CoNi3 in Cmmm / r2SCAN / energy of formation: 0.01 eV per atom
Ag8PbMg16HgGa6S32 in P-42m / r2SCANh / energy of formation: -1.10 eV per atom